monoclinic Na3Ni(CO3)(PO4) (space group P2_1/m, No. 11), T = 300 K by r2SCAN+U -> isotopically pure lattice thermal conductivity 2.3 W/(m K), lattice thermal diffusivity 0.88 mm²/s, heat capacity weighted anharmonic linewidth percent of frequency 3.5